DFT results

Calculations on a single Mg adatom at a close-packed step of Pt(100) with r²SCAN+rVV10 (remark: this method missed its lab check on barriers; the program warned about an electronic state) yield an upper-terrace diffusion barrier (hopping) of 0.786 eV, a hop barrier for an adatom attached at the step's foot, moving along the step of 0.467 eV, a barrier for adatom descent by rolling over the step edge, from the upper-edge site of 0.933 eV, an Ehrlich–Schwoebel barrier for hopping (step-descent saddle energy minus terrace saddle energy) of 0.293 eV, a step-edge exchange barrier for downward transport, referenced to the adatom at the upper edge of 1.113 eV and an ESB for descent by exchange (descent transition state relative to terrace transition state) of 0.473 eV.

Calculations on a single Fe atom adsorbed at the B step edge (triangular microfacet) of Pd(111) with RPBE (remark: the same calculation in r2SCAN+rVV10 missed its lab check on barriers; the adatom is metastable, as it's lower once it enters or rearranges the surface; the slab's magnetism may be an artefact) yield an upper-terrace diffusion barrier (hopping) of 0.120 eV, a hop barrier for an adatom attached at the step's foot, moving along the step of 0.318 eV, a barrier for adatom descent by rolling over the step edge, from the upper-edge site of 0.707 eV, an Ehrlich–Schwoebel barrier for hopping (step-descent saddle energy minus terrace saddle energy) of 0.619 eV, a step-edge exchange barrier for downward transport, referenced to the adatom at the upper edge of 0.068 eV and an ESB for descent by exchange (descent transition state relative to terrace transition state) of -0.021 eV.